Calculated properties

Mg$_{2}$CrMn$_{3}$S$_{8}$ (space group R$\bar{3}$m), V$_\text{Mn}^{0}$, 28-atom cell, from the pure elements
functional: r2SCAN
remark: doubtful: it includes the strain energy of another functional's geometry
formation energy: 2.60 eV

Ti$_{2}$VB$_{2}$ (space group P4/mbm), He$_\text{i}^{0}$, 30-atom cell, from the pure elements
functional: LDA
remark: doubtful: it includes the strain energy of another functional's geometry
formation energy: 2.29 eV

Ba$_{2}$Pd$_{6}$BSb (space group C2/m), B$_\text{i}^{0}$, 30-atom cell, from the pure elements
functional: r²SCAN+SOC
remark: doubtful: it includes the strain energy of another functional's geometry
formation energy: 0.73 eV

Sn$_{7}$Ge$_{9}$ (space group Cm), V$_\text{Sn}^{0}$ (site 4 of 7), 48-atom cell, Sn-rich
functional: r²SCAN+D3(BJ)-ATM
remark: doubtful: it includes the strain energy of another functional's geometry
formation energy: 2.51 eV

Ag2TeS (space group Cmc21), neutral Ag vacancy (next to 3 Ag, 1 S and 2 Te), 32-atom cell, from the pure elements
functional: r2SCAN
formation energy: -0.01 eV

La$_{2}$Rh$_{2}$Au (space group P4/mbm), La$_\text{Au}^{0}$, 30-atom cell, from the pure elements
functional: PBEsol
formation energy: 0.72 eV

Ga$_{4}$Al$_{3}$N$_{3}$P$_{4}$ (space group Cm), V$_\text{N}^{0}$ (next to 1 Al and 3 Ga), 42-atom cell, from the pure elements
functional: r2SCAN
formation energy: 3.01 eV

Pd$_{14}$AuBi (space group P4/mmm), Au$_\text{Pd}^{0}$ (site 4 of 5), 32-atom cell, from the pure elements
functional: r²SCAN+SOC
remark: doubtful: it includes the strain energy of another functional's geometry
formation energy: -0.30 eV

Ga$_{8}$Te$_{3}$Se$_{3}$S$_{2}$ (space group Cm), V$_\text{Ga}^{0}$ (site 8 of 8), 32-atom cell, from the pure elements
functional: r²SCAN+D3(BJ)
remark: doubtful: it includes the strain energy of another functional's geometry
formation energy: 2.58 eV

HfPt$_{2}$O$_{6}$ (space group P$\bar{3}$1m), V$_\text{O}^{0}$, 27-atom cell, from the pure elements
functional: HSE06
remark: doubtful: it includes the strain energy of another functional's geometry
formation energy: 2.69 eV

GaAlAs$_{2}$ (space group P3m1), V$_\text{Al}^{0}$ (site 2 of 3), 36-atom cell, from the pure elements
functional: LDA
remark: doubtful: it includes the strain energy of another functional's geometry
formation energy: 4.07 eV

MnFe$_{3}$Ni$_{4}$ (space group P2/m), V$_\text{Fe}^{0}$ (next to 3 Fe, 1 Mn and 8 Ni), 32-atom cell, from the pure elements
functional: HSE06
remark: doubtful: it includes the strain energy of another functional's geometry
formation energy: 1.33 eV

Rb$_{2}$FeI$_{4}$ (space group P2$_{1}$), V$_\text{Rb}^{0}$ (7-fold site), 28-atom cell, from the pure elements
functional: PBEsol
formation energy: 2.41 eV

Sr2PtNi3Sb4 (space group P-4m2), neutral Pt-on-Sb antisite (site 2 of 3), 30-atom cell, from the pure elements
functional: optB88-vdW
remark: doubtful: it includes the strain energy of another functional's geometry
formation energy: -0.18 eV

Ca3Ag2Al9 (space group C2/m), neutral N interstitial, 28-atom cell, from the pure elements
functional: PET-OMat-S (machine-learned potential)
formation energy: -1.01 eV

Fe$_{2}$Si$_{3}$ (space group P$\bar{3}$m1), V$_\text{Si}^{0}$ (6-fold site), 30-atom cell, Si-rich
functional: PBEsol
formation energy: 2.48 eV